Calculations on the Ge (100) surface in No. 96 (H-terminated 8.9 Å slab) with rMS-RPBEl (remark: doubtful: it includes the strain energy of another functional's geometry) yield a surface energy relative to the bulk and H2 molecules of 0.405 J/m².